DFT results

formula; symmetry; method; average distance d_avg from Al to the 5 nearest atoms [angstrom]
Ga₆InAl₅O₁₈; P1; DFT (r2SCAN); 1.853
ordered YCu₂Al₁.₅Ga₀.₅; Amm2; DFT-PBEsol; 2.442